{"formula": "silver copper indium telluride Ag3CuIn4Te8", "sg": "P-4", "case": "thallium substitutional on indium (site 2 of 3), substituted fraction x = 1/8", "xc": "vdW-DF2", "remark": "doubtful: it includes the strain energy of another functional's geometry", "substitution energy [eV]": 0.74}
{"formula": "Ga5Al2Sb7", "sg": "Cm", "case": "Ge substituting for Ga (site 5 of 5), 1 in 15", "xc": "MACE-MPA-0+D3(BJ) (machine-learned potential)", "substitution energy [eV]": 0.78}
{"formula": "spinel GeCu2O4", "sg": "I41/amd", "case": "Cl substituting for O, 1 in 16", "xc": "GGA-PBEsol", "remark": "doubtful: it relaxed to a cell whose proportions differ from the given one's by over 8%", "substitution energy [eV]": 1.74}
{"formula": "Y3IrRhPtZn3", "sg": "P3", "case": "Ag substituting for Rh, 1 in 6", "xc": "MACE-MPA-0 (machine-learned potential)", "substitution energy [eV]": 1.12}
{"formula": "orthorhombic CuGeO3", "case": "vanadium substitutional on germanium, substituted fraction x = 1/8", "xc": "r²SCAN+rVV10", "remark": "not the ground state", "substitution energy [eV]": -2.16}
{"formula": "In4S3Se3", "sg": "C2", "case": "arsenic substitutional on selenium (site 2 of 2), substituted fraction x = 1/9", "xc": "MACE-MPA-0 (machine-learned potential)", "substitution energy [eV]": 1.21}
{"formula": "Cu2HgS2SnTe2", "sg": "Fmm2", "case": "zinc substitutional on mercury, substituted fraction x = 1/4", "xc": "r2SCAN meta-GGA", "substitution energy [eV]": -0.92}
{"formula": "zirconium nickel silicide ZrNi2Si2", "sg": "I4/mmm", "case": "aluminum substitutional on nickel, substituted fraction x = 1/10", "xc": "GGA-PBEsol", "substitution energy [eV]": 0.92}
{"formula": "lithium niobium oxide Li3NbO4", "sg": "P2/c", "case": "zinc substitutional on lithium (site 2 of 3), substituted fraction x = 1/12", "xc": "r2SCAN meta-GGA", "substitution energy [eV]": 3.40}
{"formula": "mercury zinc telluride HgZnTe2", "sg": "P2", "case": "cadmium substitutional on zinc (site 2 of 2), substituted fraction x = 1/6", "xc": "DFT-LDA", "remark": "doubtful: it includes the strain energy of another functional's geometry", "substitution energy [eV]": 0.11}
{"formula": "titanium lead oxide Ti6Pb2O", "sg": "P-3m1", "case": "tin substitutional on lead, substituted fraction x = 1/6", "xc": "GGA-PBEsol", "substitution energy [eV]": -0.92}
{"formula": "Mn2Cr3GaS8", "sg": "R-3m", "case": "Cu substituting for Mn, 1 in 4", "xc": "GAM", "remark": "doubtful: it includes the strain energy of another functional's geometry", "substitution energy [eV]": 1.76}
{"formula": "intermetallic CaMg5Ga2", "sg": "Immm", "case": "cadmium substitutional on gallium, substituted fraction x = 1/6", "xc": "r2SCAN meta-GGA", "substitution energy [eV]": 0.46}
{"formula": "intermetallic Ir3PtCu4", "sg": "C2/m", "case": "gold substitutional on copper (next to 6 Cu and 6 Ir), substituted fraction x = 1/16", "xc": "GGA-PBEsol", "substitution energy [eV]": 0.19}
{"formula": "D024 Pd3Ti", "case": "tungsten substitutional on palladium (site 2 of 2), substituted fraction x = 1/36", "xc": "r2SCAN meta-GGA", "remark": "doubtful", "substitution energy [eV]": 2.44}
{"formula": "GeNi5Si", "sg": "P4/mmm", "case": "aluminum substitutional on germanium, substituted fraction x = 1/4", "xc": "DFT-LDA", "remark": "doubtful: it includes the strain energy of another functional's geometry", "substitution energy [eV]": -0.73}
{"formula": "barium scandium oxide Ba2Sc2O5", "sg": "Pbam", "case": "phosphorus substitutional on oxygen (site 2 of 3), substituted fraction x = 1/20", "xc": "MACE-MPA-0 (machine-learned potential)", "substitution energy [eV]": 6.22}
{"formula": "intermetallic Ti2Rh", "sg": "I4/mmm", "case": "sodium substitutional on rhodium, substituted fraction x = 1/9", "xc": "r2SCAN meta-GGA", "substitution energy [eV]": 4.32}
{"formula": "calcium copper germanide Ca2CuGe2", "sg": "C2/m", "case": "tantalum substitutional on calcium (11-fold site), substituted fraction x = 1/12", "xc": "PET-MAD-S 1.6 (machine-learned potential)", "substitution energy [eV]": 2.31}
{"formula": "intermetallic Nb3Mo13", "sg": "Pm-3m", "case": "titanium substitutional on molybdenum (site 3 of 4), substituted fraction x = 1/26", "xc": "r2SCAN meta-GGA", "remark": "doubtful", "substitution energy [eV]": -0.41}
{"formula": "SbSeO", "case": "Te substituting for Sb in a sheet, 1 in 10", "xc": "r2SCAN meta-GGA", "remark": "doubtful: it includes the strain energy of another functional's geometry", "substitution energy [eV]": 1.72}
{"formula": "S2SeTeW2", "sg": "P3m1", "case": "polonium substitutional on tellurium (site 1 of 2), substituted fraction x = 1/8", "xc": "optB88-vdW", "remark": "doubtful: it includes the strain energy of another functional's geometry", "substitution energy [eV]": 0.75}
{"formula": "magnesium manganese nitride Mg3MnN3", "sg": "Cmcm", "case": "carbon substitutional on nitrogen (6-fold site), substituted fraction x = 1/12", "xc": "r²SCAN+rVV10", "substitution energy [eV]": 2.91}
{"formula": "potassium thallium oxide KTlO2", "sg": "R-3m", "case": "indium substitutional on thallium, substituted fraction x = 1/13", "xc": "r2SCAN meta-GGA", "substitution energy [eV]": -2.49}
{"formula": "Cu2GeTe4Zn", "sg": "I-42m", "case": "magnesium substitutional on copper, substituted fraction x = 1/8", "xc": "GGA-PBEsol", "substitution energy [eV]": -0.86}
{"formula": "intermetallic SrPdIn4", "sg": "P21/m", "case": "yttrium substitutional on strontium, substituted fraction x = 1/4", "xc": "GGA-PBEsol", "substitution energy [eV]": -0.05}
{"formula": "intermetallic Ag4Zn2Al", "sg": "Cmmm", "case": "silicon substitutional on aluminum, substituted fraction x = 1/4", "xc": "SOGGA11", "remark": "doubtful: it includes the strain energy of another functional's geometry", "substitution energy [eV]": 0.77}
{"formula": "laitakarite (Bi4Se3)", "case": "gold substitutional on bismuth (3-fold site), substituted fraction x = 1/16", "xc": "HSE06+D3(BJ)", "remark": "doubtful: it includes the strain energy of another functional's geometry", "substitution energy [eV]": 1.39}
{"formula": "Ca5Sb3", "sg": "P63/mcm", "case": "In substituting for Sb, 1 in 12", "xc": "HSE06 hybrid DFT", "substitution energy [eV]": 1.88}
{"formula": "MnPt4PdAs", "sg": "P4/mmm", "case": "Re substituting for Mn, 1 in 4", "xc": "GGA-PBEsol", "substitution energy [eV]": 1.66}
{"formula": "intermetallic MoPt6Pd", "sg": "P4/mmm", "case": "gold substitutional on platinum (next to 4 Pd and 8 Pt), substituted fraction x = 1/24", "xc": "vdW-DF3-opt1", "substitution energy [eV]": 0.33}
{"formula": "indium aluminum arsenide In2AlAs3", "sg": "P1", "case": "germanium substitutional on indium (site 1 of 4), substituted fraction x = 1/12", "xc": "PET-OMAD-S (machine-learned potential)", "substitution energy [eV]": 0.49}